Mg-doped wurtzite AlN with 6.25% cation substitution and compensating N vacancies on 2.08% of N sites, zero stress, one Al45Mg3N47 special quasirandom structure (SQS) | DFT (r2SCAN) (remark: the same calculation in r2SCAN+rVV10 missed its lab check) | ε∞ (E ⊥ c): 4.25 | electronic contribution-only relative permittivity ε∞,33, 3 ∥ c: 4.47
yttrium-doped wurtzite GaN (16.7% of cation sites), (0001) growth plane, 0% biaxial strain, disorder represented by a single quasi-random Ga40Y8N48 supercell | DFT (LDA) (remark: the same calculation in r2SCAN+rVV10 missed its lab check) | ε∞ (E ⊥ c): 6.12 | electronic contribution-only relative permittivity ε∞,33, 3 ∥ c: 6.23